{"formula": "HgCd₄S₃Te₂", "sg": "R3m", "xc": "r2SCAN meta-GGA", "volume [Å³ per atom]": 29.2}